Computed values

Q: What does HSE06 on r²SCAN geometries give for a Ga atom (bonded to 5 O; 3.56 Å from the defect) at interstitial H (charge -1; as H on metal; nearest metals Zn at 1.6 Å, Zn at 1.7 Å, In at 3.2 Å, In at 3.2 Å and Ga at 3.3 Å) in InGaZnO4 in the amorphous phase (remark: such values missed their lab check; a learned potential made the glass; usually not the lowest form at this charge)?
A: The ⁷¹Ga quadrupolar coupling constant C_Q is 14.3 MHz.